## Ir2 Lu2 O7 (Fd-3m), P on the O site (PO) (next to 4 Lu), 1 in 28
DFT (PBEsol) results
substitution energy: 8.77 eV

## Cs1 Na2 Rb1 S2 (P4mm), Pb on the Na site (PbNa), 1 in 8
r2SCAN meta-GGA results
substitution energy: 2.91 eV

## Au4 Ba3 Cu2 (C2/m), Li on the Cu site (LiCu), 1 in 6
PET-OMat-S (machine-learned potential) results
substitution energy: -0.38 eV

## tetragonal SrTiO3 (I4/mcm), Pb substituting for Ti, 1 in 8
r²SCAN+rVV10 results
substitution energy: 8.45 eV

## Y6ScInN8 (P2/m), O substituting for N (site 3 of 4), 1 in 16
r2SCAN meta-GGA results
substitution energy: -2.97 eV

## Cu2B2S3Se (C2), As substituting for S (site 2 of 2), 1 in 12
DFT-LDA results
remark: doubtful: it includes the strain energy of another functional's geometry
substitution energy: 1.99 eV

## carbon (Fd-3m), substitutional Ga (GaC), 1 in 54
r2SCAN meta-GGA results
remark: doubtful
substitution energy: 8.51 eV

## B20 PdAl, Ga on the Al site (GaAl), 1 in 16
DFT-LDA results
remark: doubtful: it includes the strain energy of another functional's geometry
substitution energy: 0.53 eV

## As1 Ga3 P1 Sb1 (Pm), Cd on the Ga site (CdGa) (site 6 of 6), 1 in 12
DFT-LDA results
remark: doubtful: it includes the strain energy of another functional's geometry
substitution energy: 0.84 eV

## gallium(II) sulfide (R-3m), Co on the Ga site (CoGa), 1 in 14
r²SCAN+rVV10 results
substitution energy: 1.55 eV

## orthorhombic tin monosulfide (Pnma, orthorhombic), Sn-site Re, 1 in every 16 substituted
r²SCAN+rVV10 results
substitution energy: 3.66 eV

## Rh1 V8 (I4/mmm), Fe on the vanadium site (Fe_V) (next to 8 V), 1 in 24
r2SCAN meta-GGA results
substitution energy: -0.05 eV

## Hf1 Se8 Te2 Ti4 (P-3m1), Zr on the Ti site (ZrTi) (site 1 of 2), 1 in 12
BEEF-vdW results
remark: doubtful: it includes the strain energy of another functional's geometry
substitution energy: -0.67 eV

## O9 Te4 (R-3), Zr on the Te site (ZrTe) (6-fold site), 1 in 8
r²SCAN+rVV10 results
substitution energy: -4.59 eV

## WMoS3Se (Pmc21), Br substituting for S (site 3 of 3), 1 in 12
r2SCAN meta-GGA results
remark: doubtful: it includes the strain energy of another functional's geometry
substitution energy: 1.64 eV

## Ag6 Au1 Pd1 (P-6m2), Zn on the Au site (ZnAu), 1 in 6
r²SCAN+SOC results
substitution energy: 0.14 eV

## Ga2 Hf1 Zr2 (P4/mbm), Sn on the Ga site (SnGa), 1 in 12
DFT (PBEsol) results
substitution energy: 0.07 eV

## Mo3 Re1 S6 Te2 (P1), I on the S site (IS) (site 6 of 6), 1 in 12
HSE06+D3(BJ) results
remark: doubtful: it includes the strain energy of another functional's geometry
substitution energy: 1.47 eV

## Mg2 Ni1 Rh1 Sb2 (C2/c), Si on the Sb site (SiSb), 1 in 8
optB86b-vdW results
remark: doubtful: it includes the strain energy of another functional's geometry
substitution energy: 0.10 eV

## Ni1 Ti2 (Fd-3m), Mg on the Ti site (MgTi) (14-fold site), 1 in 16
DFT (PBEsol) results
substitution energy: 0.26 eV

## Al11 Hf5 (P4mm), Zn on the Al site (ZnAl) (site 2 of 7), 1 in 22
r2SCAN meta-GGA results
substitution energy: 0.09 eV

## Al1 Au3 Ca2 Ga4 (C222), Ge on the Ga site (GeGa) (site 2 of 3), 1 in 12
PET-OMAD-S (machine-learned potential) results
substitution energy: 0.28 eV

## O7 Si2 Sr1 Ti1 (Cmcm), Fe on the Si site (FeSi), 1 in 8
DFT (PBEsol) results
remark: doubtful: the cell isn't fully relaxed
substitution energy: 6.36 eV

## Ag1 Au1 Pt1 Zn1 (P4mm), Ni on the Pt site (NiPt), 1 in 8
DFT (PBEsol) results
substitution energy: 0.65 eV

## S6 Sn3 Te2 Zr1 (Cm), Cl on the S site (ClS) (site 2 of 4), 1 in 12
r2SCAN meta-GGA results
substitution energy: -0.65 eV

## Si2N2O (Cmc21), Rh substituting for Si, 1 in 12
LAK results
remark: doubtful: it includes the strain energy of another functional's geometry
substitution energy: 7.52 eV

## ordered Sn0.25Ge0.3125Si0.4375 (Cm), C on the Si site (CSi) (site 1 of 7), 1 in 14
DFT (PBEsol) results
substitution energy: 2.09 eV

## Ag1 Pd4 (C2/m), Li on the Pd site (LiPd) (next to 4 Ag and 8 Pd), 1 in 28
r2SCAN meta-GGA results
substitution energy: -1.02 eV

## magnesium orthovanadate (Cmce), Se on the O site (Se_O) (site 1 of 3), 1 in 16
r2SCAN meta-GGA results
substitution energy: 5.40 eV

## Al1 Co1 La1 (Pbcm), Ir on the Co site (IrCo), 1 in 8
DFT (PBEsol) results
substitution energy: -1.17 eV

## hexagonal gallium(III) sulfide (P61), Na on the Ga site (NaGa) (site 2 of 2), 1 in 12
HSE06 hybrid DFT results
substitution energy: 0.68 eV

## Co9 Nb1 Ti1 W1 (Amm2), Al on the Co site (AlCo) (next to 8 Co, 2 Nb and 2 W), 1 in 18
r2SCAN meta-GGA results
substitution energy: -0.62 eV